Mo(CH2CHCH2)3 adsorbed on the Mo (110) facet | rev-vdW-DF2 | net Bader charge on the adsorbate: -2.20 e | work function change on adsorption (one adsorbate per 1.75 nm²): -0.81 eV | highest harmonic wavenumber of the adsorbate: 3045 cm-1
Ru(EtCp)(dmpd) adsorbed on Ru(0001) precovered with 7.5 NH per nm², 1.59 nm² cell, dmpd: 2,4-dimethylpentadienyl | rev-vdW-DF2 | net Bader charge on the adsorbate: -0.08 e | work function change on adsorption: 0.24 eV | highest harmonic wavenumber of the adsorbate: 3130 cm-1
Al(NMe2)3 adsorbed on amorphous SiO2 with 4.1 OH per nm², coverage 0.69 per nm², intact | r2SCAN+rVV10 (remark: one small patch, and a learned potential made the glass; the surface is metastable, as it has a lower form; at best metastable, as a reacted form is lower in r2SCAN+rVV10) | net Bader charge on the adsorbate: 0.20 e | vacuum level shift on adsorption: -0.70 eV
CH2CHCHCH2O adsorbed on Rh(211) | rev-vdW-DF2 | net Bader charge on the adsorbate: -0.48 e | work function change on adsorption (one adsorbate per 1.07 nm²): -0.59 eV | highest harmonic wavenumber of the adsorbate: 3079 cm-1
SiH3SiHSiH3 adsorbed on the Ni/Si-terminated NiSi(111) surface | rev-vdW-DF2 | net Bader charge on the adsorbate: 0.04 e | work function change on adsorption (one adsorbate per 1.16 nm²): -0.12 eV | highest harmonic wavenumber of the adsorbate: 2152 cm-1